Computed values

r2SCAN+rVV10 run on GaHSe in #8 finished: number of 4s electrons per gallium atom in filled states = 1.1, occupied Ga 4s band centre relative to the VBM = -6.26 eV, number of 4p electrons per gallium atom in filled states = 1.8, number of 1s electrons per hydrogen atom in filled states = 1.0, occupied H 1s band centre relative to the VBM = -5.12 eV, number of 4p electrons per selenium atom in filled states = 4.4
r2SCAN run on Sr3Pd2Ga3 in #63 finished: number of 4d electrons per palladium atom in filled states = 9.4, occupied Pd 4d band center relative to the Fermi level = -3.27 eV, number of 4s electrons per gallium atom in filled states = 1.5, occupied Ga 4s band center relative to the Fermi level = -6.00 eV, number of 4p electrons per gallium atom in filled states = 2.5, occupied Ga 4p band center relative to the Fermi level = -1.89 eV
r2SCAN run on Sr3SF3 in R-3 finished: number of 3p electrons per sulfur atom in filled states = 5.4, occupied S 3p band centre relative to the VBM = -3.73 eV, number of 2p electrons per fluorine atom in filled states = 5.8, occupied F 2p band centre relative to the VBM = -7.23 eV
r2SCAN run on Sr6RhGa2 in #189 finished: number of 4d electrons per rhodium atom in filled states = 9.1, occupied Rh 4d band center relative to the Fermi level = -1.72 eV, number of 4s electrons per gallium atom in filled states = 1.7, occupied Ga 4s band center relative to the Fermi level = -5.56 eV, number of 4p electrons per gallium atom in filled states = 3.3, occupied Ga 4p band center relative to the Fermi level = -0.85 eV
r2SCAN run on BiHfSnO6 in #102 finished: number of 6s electrons per bismuth atom in filled states = 1.5, occupied Bi 6s band center relative to the Fermi level = -8.75 eV, number of 6p electrons per bismuth atom in filled states = 1.2, occupied Bi 6p band center relative to the Fermi level = -4.91 eV, number of 5d electrons per hafnium atom in filled states = 1.6, occupied Hf 5d band center relative to the Fermi level = -4.21 eV
r2SCAN run on Rb2Mg2TeO6 in #12 finished: number of 4p electrons per rubidium atom in filled states = 6.0, occupied Rb 4p band centre relative to the VBM = -9.61 eV, number of 5s electrons per tellurium atom in filled states = 0.7, occupied Te 5s band centre relative to the VBM = -8.51 eV, number of 5p electrons per tellurium atom in filled states = 1.3, occupied Te 5p band centre relative to the VBM = -4.54 eV
r2SCAN+U run on RbCrPuO6 in #4 finished: number of 5f electrons per plutonium atom in filled states = 5.0, occupied Pu 5f band centre relative to the VBM = -0.99 eV, number of 2p electrons per oxygen atom in filled states = 4.5, occupied O 2p band centre relative to the VBM = -3.09 eV
r2SCAN run on CaNiIr2Ga4 in R-3m finished: number of 4p electrons per gallium atom in filled states = 2.3, occupied Ga 4p band center relative to the Fermi level = -3.96 eV
r2SCAN+rVV10 run on MgC20N2F28 in P-1 finished: number of 2p electrons per carbon atom in filled states = 2.0, occupied C 2p band centre relative to the VBM = -6.86 eV, number of 2p electrons per nitrogen atom in filled states = 4.0, occupied N 2p band centre relative to the VBM = -3.01 eV, number of 2p electrons per fluorine atom in filled states = 5.1, occupied F 2p band centre relative to the VBM = -6.59 eV
r2SCAN+rVV10 run on Na4Cd3(CO3)4(OH)2 in #14 finished: number of 2p electrons per oxygen atom in filled states = 4.9, occupied O 2p band centre relative to the VBM = -3.24 eV
r2SCAN run on Ta11W in #65 finished: number of 5d electrons per tantalum atom in filled states = 4.0, occupied Ta 5d band center relative to the Fermi level = -1.78 eV, number of 5d electrons per tungsten atom in filled states = 5.0, occupied W 5d band center relative to the Fermi level = -1.96 eV
r2SCAN run on TiNi5Pt6 in #65 finished: number of 3d electrons per titanium atom in filled states = 2.8, occupied Ti 3d band center relative to the Fermi level = -3.05 eV, number of 3d electrons per nickel atom in filled states = 8.7, occupied Ni 3d band center relative to the Fermi level = -1.98 eV, number of 5d electrons per platinum atom in filled states = 9.0, occupied Pt 5d band center relative to the Fermi level = -3.85 eV
r2SCAN run on MgTiNb in P4/nmm finished: number of 3d electrons per titanium atom in filled states = 2.9, occupied Ti 3d band center relative to the Fermi level = -1.20 eV, number of 4d electrons per niobium atom in filled states = 4.4, occupied Nb 4d band center relative to the Fermi level = -1.68 eV
r2SCAN+rVV10 run on La3GeSb in Cmcm finished: number of 5d electrons per lanthanum atom in filled states = 2.1, occupied La 5d band center relative to the Fermi level = -1.79 eV, number of 4f electrons per lanthanum atom in filled states = 0.1, occupied La 4f band center relative to the Fermi level = -1.44 eV, number of 4s electrons per germanium atom in filled states = 1.3, occupied Ge 4s band center relative to the Fermi level = -7.83 eV
r2SCAN+U run on NaCeTiO4 in #129 finished: number of 2p electrons per oxygen atom in filled states = 4.9, occupied O 2p band centre relative to the VBM = -4.76 eV
r2SCAN run on BiMgO(AsO4) in #2 finished: number of 6s electrons per bismuth atom in filled states = 1.7, occupied Bi 6s band centre relative to the VBM = -7.90 eV, number of 6p electrons per bismuth atom in filled states = 1.4, occupied Bi 6p band centre relative to the VBM = -3.27 eV, number of 4s electrons per arsenic atom in filled states = 0.5, occupied As 4s band centre relative to the VBM = -8.40 eV